Simulation summary

Compound	Space group	Functional	Formation energy per atom [eV atom⁻¹]
CdRbAs	P63/mmc	r²SCAN	-0.53